Computed values

polar orthorhombic (Pca21) Hf0.5Zr0.5O2 with Tb on 6.25% of the cation sites and compensating vacancies on 1.56% of the O sites, stress-free, one quasi-random Hf15Zr15Tb2O63 cell | r²SCAN+rVV10 | mean Born effective charge of Tb: 4.01 e | mean Born effective charge of Hf: 5.22 e | mean Born effective charge of Zr: 5.29 e | mean Born effective charge of O: -2.63 e